Q: What does MGGAC give for WMnO4 (Cmmm)?
A: The calculated band gap is 0.0 eV.

Q: What does HSE06 hybrid DFT give for AgAlSe4Si (No. 82) (uniaxial strain ε = -1% along [001])?
A: The calculated band gap is 2.9 eV.

Q: What does HSE06 hybrid DFT give for CsF6GaZn (No. 149) (cell parameters taken from CsZnAlF6)?
A: The calculated band gap is 7.5 eV.

Q: What does HSE12 give for LaO6Sr2Ta (No. 12) (cell parameters taken from Ba2LaTaO6)?
A: The calculated band gap is 5.5 eV.

Q: What does WC give for MgCd3Se2S2 (Cmm2)?
A: The calculated band gap is 1.1 eV.

Q: What does ωB97X give for HgSSeZn (No. 156) (under biaxial strain of +3% in the (0001) plane)?
A: The calculated band gap is 5.0 eV.

Task: estimate the HSE06 hybrid DFT result for AsRhTi (No. 216) (uniaxial strain ε = +1% along [111]).
Answer: calculated band gap 1.6 eV

Q: What does optB88-vdW give for GeInSb (No. 198)?
A: The calculated band gap is 0.0 eV.

Q: What does TPSSh give for Ag2S3Sc2Se (No. 5)?
A: The calculated band gap is 2.4 eV.

Task: estimate the HSE06 hybrid DFT result for ordered InTe0.5S0.5 (No. 31) ([001] axis strained by +2.4%, remaining dimensions unchanged) (remark: doubtful: the k-points may have missed a band edge, or a crossing of bands).
Answer: calculated band gap 1.2 eV

Task: estimate the r2SCAN meta-GGA result for MoSi2-type Au2Al (I4/mmm) (+2% biaxial strain in the (110) plane).
Answer: calculated band gap 0.0 eV
As measured, unstrained Au2Al (phase not stated) has a band gap of 0 eV (metallic, no gap).

Q: What does DD-r²SCANH give for BeHgMg2Te6Zn2 (No. 5) (shear strain of +6.75% between the [100] and [010] directions)?
A: The calculated band gap is 2.1 eV.

Q: What does HISS+SOC give for Ba2InO6P (No. 225) (cell parameters taken from Ba2InSbO6)?
A: The calculated band gap is 1.7 eV.

Q: What does DD-RSH-CAM give for Na4ZnSb2 (R-3m)?
A: The calculated band gap is 1.5 eV.

Task: estimate the WC result for CdZnSi2As4 (I-4) (+2% biaxial strain in the (100) plane, other dimensions held).
Answer: calculated band gap 0.5 eV

Q: What does HSE06 hybrid DFT give for disilicon carbide (No. 119) (cell parameters taken from Ge2C)?
A: The calculated band gap is 0.8 eV.